First-principles data

Rb5BrF4 (R-3m, #166); DD-RSH-CAM with spin-orbit coupling; theoretical excess of the least direct gap over the band gap by DD-RSH-CAM: 0.00 eV
NaAuSe (Cmcm, #63); r²SCAN; net magnetic moment: 0.00 μB per atom
Sr3Mg (Pm-3m, #221); r²SCAN; net magnetic moment: 0.00 μB per atom
K2RhInH6 (Fm-3m); r²SCAN; mean electron effective mass: 0.26 electron masses
NaGaAl (P4/nmm, #129); GGA-PBEsol; resistivity at 300 K: 17.4 μΩ cm
HfTi (P-6m2); r²SCAN; density: 9.40 g/cm³; energy above competing phases: 68 meV/atom; states at Fermi level: 0.74 per eV per atom
Sr5(PO4)3Cl (P63/m, #176); r2SCAN+rVV10; lowest optical vibration at Γ: 73 cm⁻¹; highest vibration at Γ, with the longitudinal shift: 1106 cm⁻¹
NbSbO4 (C2/c); a calculation of effective masses (r2SCAN on HSE06's structure, without spin-orbit coupling); hole mass in the lightest direction: 0.30 mₑ; hole mass in the heaviest direction: 2.39 mₑ; holes' distance to the next band at their edge: 0.62 eV; electrons' least distance to the next band, among the states near their edge: 0.40 eV; holes' least distance to the next band, among the states near their edge: 0.52 eV